At the r²SCAN+rVV10 level, Fm-3m KI(100) on P21/c HfO2(10-1), fit 2 shows a work of separation of 0.499 J/m², a shortest distance across of 2.55 Å and an interface dipole of -0.767 eV.